DFT results

Crystal; Symmetry; Case; measured; Method; Remark; Result
potassium bismuth sulfide; R-3m; -; -; MACE-MPA-0+D3(BJ) (machine-learned potential); -; formation energy -0.95 eV per atom
NiSi3P4; I-42m; +3% strain applied along the [110] axis; -; DFT (LDA); doubtful: the gap is so narrow that the bands may be crossed or inverted; calculated smallest direct gap 0.244 eV
V2InTlO6; R3; -; -; DFT-PBE; -; volume 24.8 Å³ per atom
NaBrF; I4/mmm; -; -; DFT-PBEsol; doubtful: the cell is unstable against strain in DFT; "elastic constant C11 62.99 GPa; elastic constant C12 2.03 GPa; elastic constant C13 13.05 GPa; elastic constant C33 86.74 GPa; elastic constant C44 -9.85 GPa"
Al2GaIn3Sb6; P-4m2; biaxially strained by +2% in the (001) plane; -; DFT-r2SCAN; -; mean in-plane stress, positive in tension 1.401 GPa
ordered In0.5Ga0.5Sb; P4/mmm; -; In0.5Ga0.5Sb (alloy, F-43m): band gap = 0.43 eV; DFT-r2SCAN; -; calculated band gap 0.00 eV
HfSiC2; P3m1; -; -; DFT-PBE; -; formation energy -0.09 eV per atom
SnGe3Se2Te2; C2/m; -; -; PET-OMAD-S (machine-learned potential); -; volume 24.8 Å³ per atom
Ga5PAs4; R3m; -; -; GFN1-xTB (tight binding); -; volume 23.7 Å³ per atom
SnSi3CGe3; Pmm2; -; -; rSCAN; -; calculated band gap 0.00 eV
ScCdInO4; R3m; -2% biaxial strain in the (11-20) plane; -; PET-OMAD-S (machine-learned potential); -; volume 13.5 Å³ per atom
HgZnS2; Cm; +0.8% biaxial strain in the (001) plane; -; HSE06@PBE; -; calculated band gap 1.46 eV
In2Pd3; R-3m; -; -; PET-OMat-S (machine-learned potential); -; formation energy -0.37 eV per atom
MoSSe; -; sheet, -1% biaxial strain in its plane; -; rSCAN; -; "energy relative to the unstrained cell 3.194 meV/atom; mean in-plane stress, positive in tension -1.651 N/m"
CoAs3O9; Cc; -; -; PBE+U; -; largest spin moment on one atom 3.120 μB
AlCd7; P4/mmm; -; -; DFT-PBE; -; lowest optical phonon at the zone centre (negative if imaginary) 43.85 cm⁻¹